{"formula": "CuFeO3", "sg": "No. 148", "xc": "r2SCAN+U, harmonic", "lowest optical phonon frequency at Γ from r2SCAN+U (negative if imaginary) [cm⁻¹]": 184, "highest zone-centre mode frequency from r²SCAN+U, neglecting LO–TO splitting [cm⁻¹]": 602, "lowest vibrational frequency among modes that double the unit cell (r2SCAN with Hubbard U, negative for an unstable mode) [cm⁻¹]": 130, "r2SCAN+U most negative phonon frequency (0 if no imaginary modes) [cm⁻¹]": 0, "maximum phonon frequency ω_max calculated with r²SCAN+U [cm⁻¹]": 612, "mean phonon wavenumber at the r²SCAN+U level [cm⁻¹]": 357}
{"formula": "K6Li2MnW6O24·12H2O", "sg": "No. 166", "xc": "harmonic phonons (r2SCAN+U+rVV10, with PBEsol+U's Born charges)", "lowest optical phonon frequency at Γ from r2SCAN+U (negative if imaginary) [cm⁻¹]": 18, "highest zone-centre mode frequency from r²SCAN+U, neglecting LO–TO splitting [cm⁻¹]": 3702, "lowest vibrational frequency among modes that double the unit cell (r2SCAN with Hubbard U, negative for an unstable mode) [cm⁻¹]": 16, "r2SCAN+U most negative phonon frequency (0 if no imaginary modes) [cm⁻¹]": 0, "maximum phonon frequency ω_max calculated with r²SCAN+U [cm⁻¹]": 3720, "mean phonon wavenumber at the r²SCAN+U level [cm⁻¹]": 780}